## Nb4N3 (I4/mmm, no. 139), Ni impurity, element-rich limits at μi = μi(pure element) or where a vacancy formation energy reaches zero, other compounds neglected
PBEsol on r2SCAN geometries results
remark: the same calculation in r2SCAN missed its lab check; this route is in doubt
equilibrium activation energy for diffusion by the Nb vacancy mechanism, relative to its most stable site (Nb-rich limit): 5.95 eV
activation energy for Nb-vacancy-mediated diffusion at equilibrium under N-rich conditions, referenced to the most stable site: 3.20 eV

## columbium carbide (NbC) (Fm-3m, no. 225), Zn impurity, element-rich limits at μi = μi(pure element) or where a vacancy formation energy reaches zero, other compounds neglected
r2SCAN meta-GGA results
remark: this method missed its lab check; this route is in doubt
equilibrium activation energy for diffusion by the Nb vacancy mechanism, relative to its most stable site (Nb-rich limit): 7.41 eV
activation energy for C-vacancy-mediated diffusion at equilibrium under Nb-rich conditions, referenced to the most stable site: 3.44 eV
activation energy for Nb-vacancy-mediated diffusion at equilibrium under C-rich conditions, referenced to the most stable site: 7.35 eV
equilibrium activation energy for diffusion by the C vacancy mechanism, relative to its most stable site (C-rich limit): 3.63 eV